DFT results

When InGaZnO4 (R3m) with Ti on 25% of the Zn sites (3.1×10²¹ cm⁻³) (crystal with Ga and Zn in separate layers, periodic array of neutral dopants, at the undoped r2SCAN lattice, site symmetry m, no spin-orbit coupling) is calculated with r2SCAN meta-GGA (remark: not checked against measurements; another form is close in energy, and other methods may prefer it; the valence band edge is ill-defined), the mean energy of the lowest majority-spin Ti d level in the conduction band (above the valence band edge) is 3.21 eV, the bottom of the lowest majority-spin Ti d level in the conduction band (above the valence band edge) is 3.06 eV, the top of the lowest majority-spin Ti d level in the conduction band (above the valence band edge) is 3.31 eV, the filling of the lowest majority-spin Ti d level in the conduction band is 100 % and the share on Ti of the lowest majority-spin Ti d level in the conduction band is 82 %.